- cubic Y3Cu3Sb4(211) surface (I-43d), outermost layer Sb, subsurface Y and, on the other side, outermost layer Cu, subsurface Sb: DFT (r2SCAN) mean surface energy 1.13 J/m², mean tensile surface stress averaged over directions 1.1 N/m
- orthorhombic Ca3Au2Bi2(010) surface (Cmmm), outermost layer Ca, subsurface Au and, on the other side, outermost layer Bi, subsurface Ca: r2SCAN+rVV10 mean surface energy 1.00 J/m², mean tensile surface stress averaged over directions -0.7 N/m
- tetragonal YIrSi3(101) surface (I4mm), outermost layer a half-occupied layer of Y, subsurface Si: DFT (r2SCAN) mean surface energy 1.43 J/m², mean tensile surface stress averaged over directions 1.5 N/m
- monoclinic CuHgInTe3(20-1) surface (Cm), outermost layer a half-occupied layer of Hg, subsurface Te: r2SCAN+rVV10 mean surface energy 0.42 J/m², mean tensile surface stress averaged over directions 0.1 N/m
- rhombohedral Y4MgAg2Zn(10-11) surface (R-3m), outermost layer Y, subsurface Ag, Y and Zn and, on the other side, outermost layer Mg, subsurface Y: DFT (r2SCAN) mean surface energy 1.18 J/m², mean tensile surface stress averaged over directions 1.1 N/m
- monoclinic Pd3Te4(001) surface (C2/m), outermost layer a half-occupied layer of Pd, subsurface Te: DFT (r2SCAN) mean surface energy 0.52 J/m², mean tensile surface stress averaged over directions 1.1 N/m
- rhombohedral Cd5SeS4(01-120) surface (R3m), outermost layer Cd5SeS4, subsurface Cd5SeS4: r2SCAN+rVV10 mean surface energy 0.55 J/m², mean tensile surface stress averaged over directions 0.2 N/m
- GdRh3B2 (P6/mmm), (11-21) surface, ending in GdRh2B2 over Rh and, on the other side, ending in Rh over GdRh2B2: DFT (r2SCAN) mean surface energy 1.89 J/m², mean tensile surface stress averaged over directions 2.4 N/m